Task: estimate the RPBE//rev-vdW-DF2 result for NH₃* + F* → NH₂* + HF* on Mo(321) (10.8 F/nm² precoverage) (slab cell with a surface area of 1.11 nm²).
Answer: reverse reaction barrier with respect to separately adsorbed products 0.59 eV

Q: What does r2SCAN+rVV10//rev-vdW-DF2 give for H transfer to the surface (SiHI₂* → SiI₂* + H*) on the Si-terminated Mo₃Si(110) slab with a preadsorbed O layer of 5.9 atoms nm⁻² (slab cell with a surface area of 1.35 nm²) (remark: the same calculation in rev-vdW-DF2 missed its lab check on clean surfaces' barriers; the layer rearranges into a higher form than its reference, and a lower one may exist; an adsorbed state may be short-lived)?
A: The reverse reaction barrier with respect to separately adsorbed products is 0.35 eV.